First-principles data

r2SCAN+D3(BJ) predicts that delafossite AgAlO2 (space group R-3m) (+0.8% biaxial strain in the (0001) plane) has a computed minimum direct band gap of 3.367 eV.